First-principles data

Within r2SCAN+rVV10, LiMgIn3P4 in I222, #23 is found to have a formation energy of -0.5 eV/atom.